At the r2SCAN level, an O vacancy with added H near the interface of SiO2 on the polar faces of 4H-SiC (model 3) (0.8 Å into the amorphous SiO2 from interface 1, the Si face, (0001), of 4H-SiC against SiO2) (remark: one site in one model; shallow levels aren't counted; its depth differs with its charge) shows a stable charge with the Fermi level at the VBM of 4H-SiC of 1 e and a stable charge with the Fermi level at the CBM of 4H-SiC of -1 e.